r²SCAN+rVV10 predicts that polar orthorhombic ZrO2 (space group 29) with a cation-site Ti fraction of 6.25% (in-plane cell vectors of the polar phase's (111) plane scaled by -2% biaxial strain, own orientation of lowest energy, one special quasi-random Zr30Ti2O64 cell) has a mean net Bader charge of Ti of 2.35 e, a mean net Bader charge of Zr of 2.69 e and a mean net Bader charge of O of -1.33 e.